According to CCSD(T)//PBE0-D3(BJ), the gas-phase reaction Al(dmap)(CH3)2 → Al(dmap) + C2H6 (dmap: 1-dimethylamino-2-propoxide) (remark: not checked against measurements) has a reaction enthalpy at 298 K of 168.2 kJ/mol.